DFT results

Task: estimate the rMS-RPBEl result for CuNNpO (P4/nmm, #129).
Answer: mean density of states in a window of roughly ±0.2 eV centred on E_F 1.486 states/eV per atom, degree of spin polarisation around E_F 99.98 % and highest spin moment of any atom 3.217 μ_B